Calculated properties

Crystal	Symmetry	System	Method	Remark	Result
4H-SiC	P6$_3$mc, #186	complex formed by the H interstitial and B at the C position, ground-state structure at each charge state q	DD-r2SCAN	not checked against measurements	relaxation volume ΔV$_{rel}$ of the 0 charge state 6.3 Å^3; strain derivative of the formation energy in charge state 0 under tensile biaxial strain in the (001) plane -160 meV/%; strain derivative of the defect formation energy for uniaxial stress along [100] (tensile strain positive), charge state 0, minimum over defect orientations -83 meV/%; rate of change of the formation energy with uniaxial-stress tensile strain along [100], q = 0, highest value over orientations -54 meV/%
Co	Fm-3m	O migration by the interstitial mechanism, ferromagnetic, at the highest saddle for diffusion in three dimensions, O next to 4 Co	RPBE	rough, from a coarse k-mesh	relaxation volume 11.6 Å^3
RuSi	Pm$\bar{3}$m, #221	H substituting for Si in an off-center position	r²SCAN	-	defect relaxation volume (216-site supercell) -5.2 Å^3; separation between the defect atom and its nearest Ru neighbour 1.76 Å; off-centre displacement of the H defect atom from its site 1.08 Å; QTAIM charge of the H defect atom -0.12 e
TiSi$_2$	Cmcm, #63	H interstitial migration, highest saddle point along the three-dimensional migration path, H with 2 Si in its first coordination shell	r²SCAN	rough, from a coarse k-mesh	relaxation volume 5.9 Å^3
monoclinic ZrO$_2$	P2$_1$/c, #14	Si interstitial, lowest-energy structure on the migration pathway	r²SCAN	an unsure charge correction; not checked against measurements	relaxation volume in charge state +4 with the Fermi level at the valence band maximum 8.0 Å^3; relaxation volume for q = +4, E$_F$ at the CBM 8.5 Å^3
Al4Ca	I4/mmm	off-center Ca on Al's site, the 4e Al site	r²SCAN	may depend on the cell's size	defect relaxation volume (180-site supercell) 26.4 Å^3; separation between the defect atom and its nearest Al neighbour 2.87 Å; off-centre displacement of the Ca defect atom from its site 0.76 Å
Rh	-	substitutional Be dopant	RPBE	the same calculation in PBEsol missed its lab check	relaxation volume -4.0 Å^3; strain derivative of the formation energy under tensile biaxial strain in the (111) plane 89 meV/%; dE_f/dε (uniaxial stress ∥ [100], tensile ε > 0) 24 meV/%
wurtzite AlN	P63mc	Cl on N's site, in its lowest form at each charge	r²SCAN	not checked against measurements	relaxation volume in charge state +2 with the Fermi level at the valence band maximum 12.2 Å^3; relaxation volume for q = +2, E$_F$ at the CBM 25.7 Å^3; sensitivity of the defect formation energy to biaxial tensile strain in the (001) plane, charge state +2, electron chemical potential at the VBM -71 meV/%; first derivative of the defect formation energy with respect to tensile strain, [100] uniaxial stress, q = +2, Fermi level pinned at the top of the valence band -25 meV/%
zinc-blende GaAs	F-43m	interstitial W, in its lowest form at each charge	DD-r2SCAN	-	relaxation volume in charge state +1 with the Fermi level at the valence band maximum 9.6 Å^3; relaxation volume for q = +1, E$_F$ at the CBM 27.8 Å^3; sensitivity of the defect formation energy to biaxial tensile strain in the (001) plane, charge state +1, electron chemical potential at the VBM -51 meV/%; rate of change of the formation energy with uniaxial-stress tensile strain along [110], q = +1, Fermi energy at the valence band edge, lowest value over orientations -34 meV/%; maximum strain derivative of the defect formation energy over orientations, uniaxial tension along [110], charge state +1, Fermi level at the VBM -17 meV/%
Ge	-	W interstitial, lowest-energy structure on the migration pathway	GGA-PBEsol	a rival form or path lies close; the same calculation in r2SCAN missed its lab check	relaxation volume ΔV$_{rel}$ of the 0 charge state 11.0 Å^3
theta-Al$_2$O$_3$	-	oxygen–aluminum divacancy, ground-state structure at each charge state q	DD-r2SCAN	not checked against measurements	relaxation volume in charge state +1 with the Fermi level at the valence band maximum -0.9 Å^3; relaxation volume for q = +1, E$_F$ at the CBM 6.3 Å^3
zinc-blende SiGe	F-43m	interstitial Br, an ordered alloy, in the lowest form on its migration path	r²SCAN	a rival form or path lies close; not checked against measurements	relaxation volume in charge state -1 with the Fermi level at the valence band maximum 24.4 Å^3; relaxation volume for q = -1, E$_F$ at the CBM 27.2 Å^3